{"formula": "thermal ALD of Ru on Ru(10-15) from Ru(1,3-cyclohexadiene)(CO)3, followed by H2", "case": "doses: 10 Pa for 2 s then 100 Pa for 10 s, with 5 s purges, chd: 1,3-cyclohexadiene", "xc": "a mean-field microkinetic model on RPBE//rev-vdW-DF2 (worse than guessing on published processes)", "remark": "this model missed its lab check; every site acts as a step edge in the model; the precursor already loosens a ligand as it lands; the model has no sink for the precursor's carbon, so any that stays limits growth; self-limited growth", "net growth per cycle (GPC) of Ru at 100 °C [atoms/nm²]": 2.4}